{"formula": "monoclinic potassium dithiomolybdate (K2MoO2S2)", "sg": "C2/c, #15", "case": "(001) face, 4.1 Å thin film", "xc": "HSE06", "computed direct band gap [eV]": 3.575}
{"formula": "(110) orthorhombic Bi3AgO4Br2 surface", "sg": "Amm2, #38", "case": "7.8 Å thin film", "xc": "HSE06", "computed direct band gap [eV]": 2.867}
{"formula": "NaP", "case": "(001) film, about 10 Å thick, with K for the outermost Na", "xc": "HSE06", "computed direct band gap [eV]": 1.111}
{"formula": "(100) monoclinic AlGaIn2Te4 surface", "sg": "C2, #5", "case": "10.5 Å thin film", "xc": "HSE06", "remark": "doubtful: the cells may differ in a second way, such as a distortion that only some of them made, so their differences needn't come from the stated change", "computed direct band gap [eV]": 0.899}